We ran WC on ScIr2Ga in Fm-3m (+2% biaxial strain in the (110) plane) and found that its density of electronic states g(E) within roughly 0.2 eV on either side of the Fermi level is 0.162 states/eV per atom and its mean Fermi speed is 4.061 10⁵ m/s.
We ran r²SCAN on NbTiMn4 in F-43m (on the lattice of HfTiMn4) (remark: doubtful) and found that its density of electronic states g(E) within roughly 0.2 eV on either side of the Fermi level is 0.498 states/eV per atom, its spin polarisation in the vicinity of the Fermi level is 51.37 % and its largest local magnetic moment (spin contribution) is 2.019 Bohr magnetons.
We ran r²SCAN on B19 VPt and found that its density of electronic states g(E) within roughly 0.2 eV on either side of the Fermi level is 0.965 states/eV per atom and its mean Fermi speed is 3.274 10⁵ m/s.
When YCuInAl4 in P4/mmm, no. 123 is calculated with HSE06, the density of electronic states g(E) within roughly 0.2 eV on either side of the Fermi level is 0.268 states/eV per atom.
We ran HSE03 on AuMgBi in F-43m, no. 216 (3 GPa) and found that its density of electronic states g(E) within roughly 0.2 eV on either side of the Fermi level is 0.205 states/eV per atom and its mean Fermi speed is 9.016 10⁵ m/s.
We ran PBEsol on TiCu2Ni2 in I4/mmm, no. 139 and found that its density of electronic states g(E) within roughly 0.2 eV on either side of the Fermi level is 0.874 states/eV per atom, its spin polarisation in the vicinity of the Fermi level is 8.82 % and its largest local magnetic moment (spin contribution) is 0.104 Bohr magnetons.
When WPt2Al in P4/mmm, no. 123 is calculated with TM, the density of electronic states g(E) within roughly 0.2 eV on either side of the Fermi level is 0.664 states/eV per atom and the mean Fermi speed is 4.328 10⁵ m/s.
When L12 Ni3Sn (+1.6% [001] uniaxial strain, lateral dimensions fixed) is calculated with r2SCAN+SOC, the density of electronic states g(E) within roughly 0.2 eV on either side of the Fermi level is 0.679 states/eV per atom, the mean Fermi speed is 1.466 10⁵ m/s, the strain-induced change in total energy is 2.636 meV atom⁻¹ and the uniaxial stress (tension positive) is 4.194 GPa.
We ran HISS on Y4C2SbP in P-6m2, no. 187 and found that its density of electronic states g(E) within roughly 0.2 eV on either side of the Fermi level is 0.230 states/eV per atom.
We ran HSE12s on CaNiC in P42/mmc, no. 131 (keeping the CaNiN lattice) and found that its density of electronic states g(E) within roughly 0.2 eV on either side of the Fermi level is 0.283 states/eV per atom, its spin polarisation in the vicinity of the Fermi level is 1.87 % and its largest local magnetic moment (spin contribution) is 0.169 Bohr magnetons.
When SrHg2Si2 in I4/mmm is calculated with rev-vdW-DF2, the density of electronic states g(E) within roughly 0.2 eV on either side of the Fermi level is 0.364 states/eV per atom.
When Pd2CuAl3 in P-3m1, no. 164 is calculated with TM, the density of electronic states g(E) within roughly 0.2 eV on either side of the Fermi level is 0.216 states/eV per atom.
We ran r2SCAN+rVV10 on Mo2GaC MAX phase in P63/mmc (+2% biaxial strain in the (0001) plane, other dimensions held) and found that its density of electronic states g(E) within roughly 0.2 eV on either side of the Fermi level is 0.561 states/eV per atom, its strain-induced change in total energy is 13.13 meV atom⁻¹ and its avg. in-plane stress (+ = tension) is 7.728 GPa.
We ran LDA on LaAgCuAl3 in P-6m2, no. 187 and found that its density of electronic states g(E) within roughly 0.2 eV on either side of the Fermi level is 0.317 states/eV per atom.
We ran r2SCAN+SOC on SnPbGe2Te6 in P312, no. 149 ((0001) biaxial strain, ε = -0.5%) and found that its density of electronic states g(E) within roughly 0.2 eV on either side of the Fermi level is 0.309 states/eV per atom.
When TaCu2 in I4/mmm, no. 139 is calculated with LDA, the density of electronic states g(E) within roughly 0.2 eV on either side of the Fermi level is 0.800 states/eV per atom and the mean Fermi speed is 5.398 10⁵ m/s.